{"compound": "ordered Hf0.5Zr0.5O2", "space_group": "Pc", "system": "interstitial hydrogen atom adjacent to a scandium dopant on a hafnium site, polar orthorhombic phase, alternating Hf and Zr (001) layers, charge state -2, C1 symmetry", "method": "PBEsol at r2SCAN's lattice", "length of the defect's H-Zr bond [angstrom]": 1.972}
{"compound": "ZrSiO4", "space_group": "I41/amd", "system": "vacancy of O next to interstitial H, charge -1, C1 symmetry", "method": "HSE06 at r2SCAN's lattice", "d_min(H–Zr) at the defect [angstrom]": 1.917}